[r²SCAN+rVV10] C13H8Br3NO in P-1, #2: number of electrons in occupied 2p states per N atom = 3.5, occupied N 2p band centre relative to the VBM = -4.32 eV, number of electrons in occupied 4p states per Br atom = 5.0, occupied Br 4p band centre relative to the VBM = -2.63 eV
[DFT-r2SCAN] ScPd6Al5 in Cmmm, #65: number of electrons in occupied 3d states per Sc atom = 1.7, centre of gravity of the occupied Sc 3d states with respect to the Fermi energy = -3.13 eV, number of electrons in occupied 4d states per Pd atom = 9.3, centre of gravity of the occupied Pd 4d states with respect to the Fermi energy = -4.03 eV, number of electrons in occupied 3p states per Al atom = 2.2, centre of gravity of the occupied Al 3p states with respect to the Fermi energy = -4.02 eV
[r²SCAN+rVV10] TiNiBi in Pmma: number of electrons in occupied 6p states per Bi atom = 3.4, centre of gravity of the occupied Bi 6p states with respect to the Fermi energy = -2.78 eV
[DFT-r2SCAN] RbCdRhF6 in Imma, #74: number of electrons in occupied 2p states per F atom = 5.7, occupied F 2p band centre relative to the VBM = -4.13 eV